Calculated properties

CsRb$_{2}$ReO$_{4}$ [#82] | DFT-PBEsol | heat of formation: -1.67 eV per atom
Zn$_{4}$SeS$_{3}$Cl$_{4}$ [#1] | DFT-r2SCAN | heat of formation: -0.91 eV per atom
Y$_{3}$GaN [#221] | MACE-MPA-0 (machine-learned potential) | heat of formation: -1.01 eV per atom
LaTi$_{2}$MgC [#123] | DFT (LDA) (remark: doubtful: it includes the strain energy of another functional's geometry) | heat of formation: 0.04 eV per atom
MgYAl$_{4}$ [#71] | SG4 | heat of formation: -0.27 eV per atom
Ba$_{2}$P [#139] | DFT-r2SCAN | heat of formation: -0.95 eV per atom
TaNb$_{2}$W$_{2}$Mo [#65] | DFT-HSE06 | heat of formation: -0.06 eV per atom
YZnGa5 [P4/mmm] | DFT-r2SCAN | heat of formation: -0.26 eV per atom
WSe3 [Imma] | DFT (LDA) (remark: doubtful: it includes the strain energy of another functional's geometry) | heat of formation: -0.10 eV per atom
SrYSi [P4/nmm] | DFT-HSE06 (remark: doubtful: it includes the strain energy of another functional's geometry) | heat of formation: -0.45 eV per atom
Sr$_{3}$Ca$_{3}$Pt$_{3}$AgAu$_{2}$ [#5] | r2SCAN+D3(BJ) | heat of formation: -0.77 eV per atom
Sc3Sb2S [P-3m1] | DFT (LDA) | heat of formation: -1.37 eV per atom
AgTl2AlF6 [Fm-3m] | DFT (LDA) (remark: doubtful: it includes the strain energy of another functional's geometry) | heat of formation: -2.42 eV per atom
LuRbO$_{2}$ [#166] | DFT-PBEsol | heat of formation: -2.51 eV per atom
CuAu$_{2}$AsSe$_{4}$ [#121] | DFT-r2SCAN | heat of formation: 0.00 eV per atom
Al2GaP3 [R3] | r2SCAN+D3(BJ) | heat of formation: -0.65 eV per atom
HfTiPt$_{2}$W$_{2}$ [#44] | optB86b-vdW (remark: doubtful: it includes the strain energy of another functional's geometry) | heat of formation: -0.32 eV per atom
Y$_{4}$N$_{2}$Br$_{3}$Cl$_{3}$ [#8] | MS1 | heat of formation: -2.15 eV per atom
MgGa$_{2}$SnN$_{4}$ [#121] | DFT-PBEsol | heat of formation: -0.50 eV per atom
Nb2B [R-3m] | DFT (LDA) | heat of formation: -0.26 eV per atom
BaZnBiF [#129] | DFT-r2SCAN | heat of formation: -1.89 eV per atom
Sr$_{2}$ZnCdO$_{2}$Se$_{2}$ [#8] | DFT-HSE06 (remark: doubtful: it includes the strain energy of another functional's geometry) | heat of formation: -1.82 eV per atom
HfTi3C4 [Pm-3m] | DFT (LDA) | heat of formation: -0.94 eV per atom
SrMg2PtIn [I4mm] | OFR2 | heat of formation: -0.55 eV per atom
TaNiCu$_{2}$ [#99] | DFT (LDA) | heat of formation: -0.02 eV per atom
PbGeTe$_{4}$ [#97] | MACE-MPA-0 (machine-learned potential) | heat of formation: -0.07 eV per atom
Ir$_{2}$CoGa [#123] | OFR2 (remark: not the ground state) | heat of formation: -0.10 eV per atom
yttrium sesquioxide [#194] | RPA@r2SCAN | heat of formation: -3.79 eV per atom; vs measured: Y2O3 (Ia-3): formation enthalpy = -1905.3 kJ/mol (298 K)
SiBiSe$_{3}$ [#162] | PET-OMat-S+D3(BJ) (machine-learned potential) | heat of formation: -0.40 eV per atom
ScZrSnC [#187] | DFT-PBEsol | heat of formation: -0.84 eV per atom
zirconium monogermanide [#216] | DFT-PBEsol | heat of formation: 0.29 eV per atom
HfHgTe$_{2}$ [#156] | DFT-HSE06 (remark: doubtful: it includes the strain energy of another functional's geometry) | heat of formation: -0.73 eV per atom